Calculated properties

r2SCAN+rVV10 run on In0.1667Ga0.1667Zn0.0833O0.5833 glass (remark: a learned potential made the glass) finished: high-frequency relative permittivity (ε_∞) = 4.09, static permittivity ε_s = 15.3
r2SCAN+rVV10 run on Si0.73C0.27 glass (2.199 g/cm3) (remark: a learned potential made the glass) finished: harmonic specific heat at 100 K = 0.251 kJ/(kg K), harmonic specific heat at 150 K = 0.428 kJ/(kg K), harmonic specific heat at 200 K = 0.569 kJ/(kg K), harmonic specific heat at 250 K = 0.675 kJ/(kg K), harmonic specific heat at 300 K = 0.753 kJ/(kg K), harmonic specific heat at 400 K = 0.856 kJ/(kg K)
r2SCAN+rVV10 run on Ti0.88Al0.12O1.94 glass (remark: a learned potential made the glass) finished: harmonic specific heat at 500 K = 0.836 kJ/(kg K), harmonic specific heat at 600 K = 0.870 kJ/(kg K)
r2SCAN+rVV10 run on P0.2857O0.7143 glass (remark: a learned potential made the glass; this method failed its lab check; its conductivities tend to be low) finished: κ_AF at 100 K = 0.283 W m⁻¹ K⁻¹, κ_AF at 150 K = 0.383 W m⁻¹ K⁻¹, κ_AF at 200 K = 0.460 W m⁻¹ K⁻¹, κ_AF at 250 K = 0.518 W m⁻¹ K⁻¹, κ_AF at 400 K = 0.631 W m⁻¹ K⁻¹, κ_AF at 500 K = 0.675 W m⁻¹ K⁻¹